Calculated properties

Q: What does r2SCAN give for CaGe2MnNi (P4/nmm, no. 129)?
A: The density ρ is 5.66 g/cm³, the energy relative to the most stable decomposition products is 5 meV atom⁻¹, the cohesive energy is 4.08 eV atom⁻¹ and the electronic DOS g(EF) is 0.41 per eV per atom.